| Crystal | Space group | Method | Spectral position of the reflectivity minimum [nm] | Minimum reflectance of the dip [%] |
|---|---|---|---|---|
| YbGa4 | I4/mmm | r2SCAN meta-GGA | 670 | 56 |